| Crystal | Symmetry | Functional | Result | expt. |
|---|---|---|---|---|
| Na<sub>3</sub>Sn<sub>2</sub>NbN<sub>4</sub> | P6<sub>3</sub>/mmc, no. 194 | r2SCAN meta-GGA | calculated density 5.06 g/cm^3; crystal binding energy relative to isolated atoms 3.99 eV/atom | - |
| NaLuSe<sub>2</sub> | R-3m, no. 166 | r²SCAN+rVV10 | calculated density 6.13 g/cm^3; formation energy ΔE<sub>cp</sub> relative to the most competing phases -154 meV/atom; crystal binding energy relative to isolated atoms 4.71 eV/atom | - |
| KScP<sub>2</sub>O<sub>7</sub> (potassium scandium diphosphate) | P312, no. 149 | r2SCAN meta-GGA | formation enthalpy -2.82 eV/atom | - |
| α-PbO2-type manganese(II) fluoride | - | r²SCAN+U | formation enthalpy -2.95 eV/atom | MnF2 (P42/mnm): formation enthalpy = -795 kJ/mol (single crystal, 298 K) |